Calculated properties

r2SCAN shifted to the HSE06 gap gives LiCa2CoN2 (space group P42/mnm) a refractive index n (λ → ∞) of 2.48, a high-frequency relative permittivity of 6.16, a n at 589 nm of 2.87, a long-wavelength Δn of 0.029, a Δn at 589 nm of 0.074 and a direct absorption edge (α = 1 μm⁻¹) of 2.29 eV. r2SCAN shifted to the HSE06 gap predicts that AlNa4SbO6 (space group No. 5) has a refractive index n (λ → ∞) of 1.71, a high-frequency relative permittivity of 2.93, a n at 589 nm of 1.73, a long-wavelength Δn of 0.042, a Δn at 589 nm of 0.045 and an Abbe number Vd of 45. r2SCAN+U+rVV10 shifted to the HSE06 gap predicts that potassium tetrachlorochromate(II) (space group No. 123) has a refractive index n (λ → ∞) of 1.61, a high-frequency relative permittivity of 2.60, a n at 589 nm of 1.63, a long-wavelength Δn of 0.053, a Δn at 589 nm of 0.055 and an Abbe number Vd of 41. r2SCAN+rVV10 shifted to the HSE06 gap gives Bi2Ba6AsN (space group No. 14) a refractive index n (λ → ∞) of 2.95, a high-frequency relative permittivity of 8.68, a n at 589 nm of 3.89, a long-wavelength Δn of 0.082, a Δn at 589 nm of 0.196 and a direct absorption edge (α = 1 μm⁻¹) of 1.42 eV. r2SCAN shifted to the HSE06 gap gives CmAsO4 (space group No. 88) a refractive index n (λ → ∞) of 1.94, a high-frequency relative permittivity of 3.75, a n at 589 nm of 1.96, a long-wavelength Δn of 0.019, a Δn at 589 nm of 0.020 and an Abbe number Vd of 50. r2SCAN+U shifted to the HSE06 gap predicts that Ca2MnTiO6 (calcium manganese titanium oxide) (space group No. 14) has a refractive index n (λ → ∞) of 2.35, a high-frequency relative permittivity of 5.50, a n at 589 nm of 2.48, a long-wavelength Δn of 0.010, a Δn at 589 nm of 0.018 and an Abbe number Vd of 12. r2SCAN+U shifted to the HSE06 gap gives CsFePO4·6H2O (space group No. 1) a refractive index n (λ → ∞) of 1.54, a high-frequency relative permittivity of 2.36, a n at 589 nm of 1.55, a long-wavelength Δn of 0.009, a Δn at 589 nm of 0.009 and an Abbe number Vd of 67. r2SCAN shifted to the HSE06 gap gives ZrTi2Pd4Sb4 (zirconium titanium palladium antimonide) (space group No. 121) a refractive index n (λ → ∞) of 4.19, a high-frequency relative permittivity of 17.5, a n at 589 nm of 5.34, a long-wavelength Δn of 0.001, a Δn at 589 nm of 0.804 and a direct absorption edge (α = 1 μm⁻¹) of 1.54 eV.